Calculated properties

Crystal & Symmetry & Case & experiment & Functional & Theoretical Eg [eV] \\
\hline
trigonal AgAl₃Ni₂ & P3m1, #156 & (11-20)-oriented surface, 8.3 Å film & - & hybrid DFT (HSE06) & 0.00 \\
monoclinic Al₃Ru₅Ti₂ & P2/m, #10 & (110)-oriented surface, 11.1 Å film & - & DFT (PBEsol) & 0.00 \\
orthorhombic Al₄MgY & Immm, #71 & - & - & DFT (r2SCAN) & 0.00 \\
monoclinic Pd₅V₂ & C2/c, #15 & - & - & DFT (r2SCAN) & 0.00 \\
Ba2NiF6 & P-3m1 & - & - & DD-PBE0 & 9.39 \\
RuIr3 & Pm-3m & (111) surface, 6.6 Å film & - & DFT (r2SCAN) & 0.00 \\
monoclinic AsIrSb & P2₁/c, #14 & - & AsIrSb (phase not stated): band gap = 0.4 eV (ceramic, thermal gap, approximate, from data up to 800 K, resistivity vs temperature) & hybrid DFT (HSE06) & 1.29 \\
orthorhombic GeO & Pmn2₁, #31 & atomically thin sheet, 4 layers & - & HISS & 2.35 \\
Co2AuSn4 & R-3m & (10-11) surface, 10.7 Å film & - & DFT (r2SCAN) & 0.00 \\
rhombohedral ClCsF₆ & R-3, #148 & - & - & hybrid DFT (HSE06) & 4.81 \\
orthorhombic MgO₃Sn₂ & Pmmn, #59 & atomically thin sheet, 2 layers & - & rVV10 & 1.62 \\
BaCaCdSb2 & Cmc21 & (100) surface, 4.7 Å film & - & WC & 1.17 \\
W3B & Cmcm & (010) surface, 9.2 Å film & - & DFT (r2SCAN) & 0.00 \\
monoclinic Al₄AsGa₆P₈Sb & Pm, #6 & - & - & mBEEF & 0.84 \\
cubic BaO₃Ti & Pm-3m, #221 & - & band gap = 3.41 eV (thermal gap from high-temperature equilibrium conductivity (above 600 C), conductivity minimum vs PO2) & DFT (PBEsol) & 1.79 \\
trigonal Cs₂O₆PdTe & P-3m1, #164 & (11-20)-oriented surface, 6.4 Å film & - & DFT (PBEsol) & 2.16 \\